First-principles data

- HfSiO₄ in the amorphous state, reaction Si-O + H2O → Si-OH + H-O of one molecule with one Si-O bond, for cleavage of an individual 1.65 Å Si–O bond chosen for a low-lying transition state, target Si bearing 4 O, departing O shared by 1 Si and 2 Hf at 102° and 127° to that bond: PBE0-D3(BJ) on r2SCAN+rVV10 geometries (remark: barely checked against measurements; a learned potential made the glass; other bonds change too; probably about 0.2 eV too low, to judge by coupled cluster on molecules; the search is unsure in glasses with a metal; the highest of 2 saddles; includes the molecule's move from another atom, where it may react more easily; the attacked bond doesn't fully break; a higher saddle may lie on the way) activation energy E_a from the lowest-energy pre-reaction state at the bond 0.29 eV
- α-cristobalite SiO₂(101) terminated by 4.9 non-geminal single silanol groups per nm², reaction O-Hf(NEtMe)3* + H2O + H2O → O-Hf(NEtMe)2(OH)* + HNEtMe + H2O (co-reactant's ligand exchange; following O-H* + Hf(NEtMe)4 → O-Hf(NEtMe)3* + HNEtMe; the grafted Hf is bonded to one O and one OH of the surface), slab model with a 1.63 nm² lateral cell: rev-vdW-DF2//r2SCAN+rVV10 (remark: r2SCAN+rVV10 missed its lab check on barriers) activation energy from the adsorbed state 0.42 eV, transition state energy with respect to the isolated reactants -0.82 eV, reverse activation energy from the adsorbed products 0.58 eV, overall reaction barrier, maximum energy rise from any state to a subsequent state, including product desorption 1.02 eV
- β-Si₃N₄(0001) with mixed OH/NH termination (6.0 and 6.0 groups per nm², respectively), reaction Hacac → acac* + H* (by O-H scission, opening one of the surface's Si-N bonds; Hacac = acetylacetone (enol)), 1.50 nm² of surface per supercell: optB88-vdW//r2SCAN+rVV10 (remark: r2SCAN+rVV10 missed its lab check on barriers; the slab has a lower form) activation barrier from the adsorbed state 1.99 eV, TS energy relative to separated reactants 1.09 eV
- hydroxylated (111) surface of bixbyite-type In₂O₃, bearing 3.4 bridging OH groups per square nanometre, reaction OH* + EtSH → SEt* + H2O (surface group's replacement), slab model with a 1.78 nm² lateral cell: RPBE//r2SCAN+rVV10 (remark: not checked against measurements; a barrierless path may exist; a higher saddle may lie on the way; the saddle covers only a later part of the step) activation barrier relative to the start of the reaction pathway 0.31 eV, transition state energy with respect to the isolated reactants -0.01 eV, reverse activation energy from the adsorbed products 0.65 eV, overall reaction barrier, maximum energy rise from any state to a subsequent state, including product desorption 0.37 eV
- bare (110) face of molybdenum, reaction SiMe2(C2H4CF3)(NMe2) → C7H15F3NSi* + H* (by C-H scission; SiMe2(C2H4CF3)(NMe2) = (dimethylamino)dimethyl(3,3,3-trifluoropropyl)silane), 1.12 nm² of surface per supercell: r2SCAN+rVV10 (remark: this method missed its lab check on barriers) activation barrier from the adsorbed state 0.45 eV, TS energy relative to separated reactants -1.03 eV
- otherwise Cl-passivated Si(001)-(2 × 1) surface, reaction GeH2(g) → GeH2* (addition to dangling bonds; the Ge atom bridges the two sites) at the two atoms of one dimer (bare Si and bare Si), simulation box cross-sectional area: 2.36 nm2: r2SCAN+rVV10 (remark: this method missed its lab check on barriers; no saddle was found) activation barrier (from the start of the path) 0.00 eV
- hydroxylated wurtzite ZnO(0001) surface with a bridging OH density of 5.6 nm⁻², reaction O-H* + GaEt3 → O-GaEt2* + C2H6 (first ligand exchange), slab model with a 1.08 nm² lateral cell: r2SCAN+rVV10 (remark: this method missed its lab check on barriers; the polar slab has an unscreened field) E_a from an intermediate 0.99 eV, transition state energy with respect to the isolated reactants -1.02 eV, reverse activation energy from the adsorbed products 1.55 eV
- bare (111) face of copper, reaction Ru(EtCp)(dmpd) → Ru(dmpd)* + EtCp* (Ru(EtCp)(dmpd) = (2,4-dimethylpentadienyl)(ethylcyclopentadienyl)ruthenium), 0.88 nm² of surface per supercell: rev-vdW-DF2//r2SCAN+rVV10 (remark: r2SCAN+rVV10 missed its lab check on barriers; crowded by its periodic images; the saddle covers only part of the step) activation barrier from the adsorbed state 1.41 eV, TS energy relative to separated reactants 0.50 eV
- Si(001)-(2×1) with H on the surrounding sites and one subsurface As atom right under the reaction site, reaction Cl* + H* → HCl(g) (recombinative desorption) at the two atoms of one dimer (Si-Cl and Si-H), slab model with a 2.36 nm² lateral cell: RPBE//r2SCAN+rVV10 (remark: r2SCAN+rVV10 missed its lab check on barriers) E_a 1.93 eV, reverse activation energy from the adsorbed products 0.24 eV
- hydroxylated monoclinic HfO₂(1̄11) surface with terminal and bridging OH densities of 2.3 and 2.3 nm⁻², respectively, reaction O-H* + Ti(OiPr)4 → O-Ti(OiPr)3* + iPrOH (first ligand exchange), slab model with a 1.31 nm² lateral cell: HSE06-D3(BJ)//r2SCAN+rVV10 (remark: r2SCAN+rVV10 missed its lab check on barriers) activation energy from the adsorbed state 0.76 eV, transition state energy with respect to the isolated reactants -2.73 eV, reverse activation energy from the adsorbed products 0.14 eV
- 4H-SiC(0001) with 1 ML of H (one atop each surface Si), reaction Si-H* + MoOCl4 → Si-MoOCl3* + HCl, 0.98 nm² of surface per supercell: HSE06-D3(BJ)//r2SCAN+rVV10 (remark: r2SCAN+rVV10 missed its lab check on barriers; a lower path may exist; a spin crossing wasn't calculated; an electron probably moves on adsorption; on the hexagonally stacked one of this polytype's two terraces) activation barrier from the adsorbed state 2.60 eV
- Si₀.₅Ge₀.₅(100)-(2×1):Cl (one Cl per dimer atom), etch step (*Ge)(*Si)(*SiCl)GeCl + HCl(g) → (*Si)(*SiCl)GeCl2 + *GeH (HCl breaking the Ge-Ge back bond), at the Ge that starts bonded to Cl at 2.16, Si at 2.40, Si at 2.47 and Ge at 2.44 Å, whose 2.44 Å bond breaks, 1.22 nm² cell: HSE06-D3(BJ)//r2SCAN+rVV10 with a ωB97M-V cluster correction (remark: r2SCAN+rVV10 missed its lab check on barriers; a lower path may exist; one random arrangement of the alloy) activation energy from the adsorbed state 2.25 eV, barrier height relative to the separated reactants 2.10 eV, reverse barrier 1.50 eV, overall barrier height (largest energy of any state relative to any preceding state) 2.25 eV
- H-terminated Ge(001)-(2×1) except at the reaction site, reaction H2O(g) → OH* + H* (dissociative adsorption) at the two atoms of one dimer (bare Ge and bare Ge), slab model with a 2.56 nm² lateral cell: HSE06-D3(BJ)//r2SCAN+rVV10 with a ωB97M-V cluster correction (remark: r2SCAN+rVV10 missed its lab check on barriers) activation energy from the adsorbed state 0.92 eV, transition state energy with respect to the isolated reactants 0.29 eV, reverse barrier 1.71 eV
- OH-terminated amorphous Al₂O₃ (7.2 OH nm⁻²), reaction TiCl4 → TiCl3* + Cl*, 1.11 nm² of surface per supercell: ωB97M-V//r2SCAN+rVV10 (remark: r2SCAN+rVV10 missed its lab check on barriers; an unconfirmed saddle; one patch of a glass that a learned potential made; other bonds change too; the saddle may be that of another motion; the slab has a lower form) activation barrier from the adsorbed state 0.38 eV, TS energy relative to separated reactants -1.33 eV
- TiN(111), with a full layer of O in the places of the next N, and H on one O in three, etch step *Ti + *OH + HCl(g) → *Ti-Cl + H2O(g) (HCl turning OH into H2O), periodic surface cell, 0.93 nm² in area: rev-vdW-DF2//r2SCAN+rVV10 (remark: not checked against measurements; a lower path may exist; a structure isn't fully relaxed; a surface atom is also pulled from its site) activation energy from the adsorbed state 2.26 eV, TS energy relative to separated reactants 1.73 eV, reverse activation energy from the adsorbed products 0.48 eV
- GaN(0001) with every outermost Ga atom capped, 75% by OH and 25% by H₂O, reaction OH* + BuSH → SBu* + H2O (BuSH = butanethiol), 1.05 nm² of surface per supercell: r2SCAN+rVV10 (remark: this method missed its lab check on barriers; a lower path may exist; other bonds change too; the polar slab has an unscreened field; the slab has a lower form) activation barrier from the adsorbed state 1.09 eV, TS energy relative to separated reactants 0.44 eV